Calculated properties

crystal  symmetry  method  result
Fr3PdF5  P4/mbm  DFT-r2SCAN  shortest Pd–F distance 1.97 angstrom; shortest Fr–F distance 2.97 angstrom
Sr2Au2Al  C2/m  DFT-r2SCAN  shortest Au–Al distance 2.58 angstrom; shortest Sr–Au distance 3.21 angstrom